Computed values

1. MoO2Cl–Cl bond-breaking step MoO2Cl2* → MoO2Cl* + Cl* on Si-terminated Mo3Si(110) with 7.4 CH3 nm⁻² preadsorbed, cell cross-section 1.35 nm^2: harmonic transition-state theory on rev-vdW-DF2 (remark: this method missed its lab check on clean surfaces' barriers; the surface itself rearranges; the layer rearranges into a higher form than its reference, and a lower one may exist; the layer has a lower arrangement that the search missed; the saddle has no imaginary mode on a rigid slab; may be too fast, as any rise to the separated fragments isn't counted) log10(k1/s⁻¹), forward step, T = 200 °C 4.4, log10(k1/s⁻¹), forward step, T = 300 °C 5.9, log10(k1/s⁻¹), forward step, T = 400 °C 6.9
2. the reaction Al(CH3)3* → Al(CH3)2* + CH3* on Al/Ir-terminated IrAl(110) precovered with 7.8 Cl per nm², 1.02 nm² cell: r2SCAN+rVV10//rev-vdW-DF2 (remark: this method puts whole depositions too far uphill; the layer rearranges into a higher form than its reference, and a lower one may exist; it may split as it lands) ΔE of reaction with adsorbates at infinite separation -0.09 eV
3. diplatinum silicide (Pt2Si) [I4/mmm], self-supporting film (orientation (001), thickness 1.89 nm), conduction along [110] at 300 K, 13 layers of atoms, each face ending in silicon: RPBE on rescaled r2SCAN geometries (remark: not checked against measurements) ballistic-limit G/W 10.8 G₀/nm, ballistic electrical conductance divided by cross-section area 0.437 ×10¹⁵ S/m², bulk-normalized ballistic conductance per area 0.820, conductivity relative to bulk at the same constant relaxation time 0.540
4. hafnium carbide (HfC) [Fm-3m], vacancy-mediated migration of Co, replacing hafnium, with a hafnium-site vacancy as its partner: RPBE on r2SCAN geometries (remark: the same calculation in r2SCAN missed its lab check; a lower path may be missing) Ea for diffusion at constant cv 2.27 eV